With PBE+D3(BJ), we obtain for ordered AlP0.75As0.25 [#38] a me* of 0.31 m0.
With DFT (PBEsol), we obtain for ordered InP0.25As0.25Sb0.5 [#8] (+3% equibiaxial strain in (001), other strain components zero) a strain energy per atom of 18.16 meV per atom and a direction-averaged in-plane stress σip (positive for tension) of 2.979 GPa.
Calculations on Sn2Si4CGe5 [P3m1] with DFT (PBEsol) (remark: doubtful: it includes the strain energy of another functional's geometry) yield a ΔHf of 0.3 eV per atom.
With DFT (PBEsol), we obtain for ordered Mg0.25Cd0.5Zn0.25O [#156] an average volume per atom of 14 Å³ per atom.